Computed values

compound & case & theory & remark & mean length of the bonds involved in the stretch [Å] \\
\hline
Q³ α-cristobalite SiO$_2$(101) surface (4.9 SiOH nm⁻²) & band of the symmetric Ga-O stretch of OH bonded to Ga (mixed with the Ga-O stretch of O bonded to Ga and Si; one mode per cell) at the reacting site before the step Ga-O-H* + HfCl4 → Ga-O-HfCl3* + HCl (earlier: GaMe3 binds at O-H and loses Me as CH4, then H2O replaces the grafted group's Me with OH, releasing CH4 (twice)), 1.6 nm² per periodic cell & rev-vdW-DF2 & - & 1.824 \\
Al(111) with no preadsorbed species & band of the C-C stretch of CH bonded to two C (the 2nd highest in wavenumber of 4 such; 2 modes per cell) at the reacting site after the step RuCp2 → Ru(C5H5)* + C5H5*, 1.1 nm² per periodic cell & rev-vdW-DF2 & the product may have lower forms & 1.424 \\